{"compound": "2H-NbSe2", "space_group": "#194", "method": "r2SCAN+rVV10", "DOS at the Fermi level [per eV per atom]": 0.33}
{"compound": "thallium palladium indium chloride (TlPdInCl6)", "space_group": "#149", "method": "r2SCAN+rVV10", "in-plane (ab) hole effective mass [mₑ]": 3.9, "c-axis hole effective mass [mₑ]": 3.4}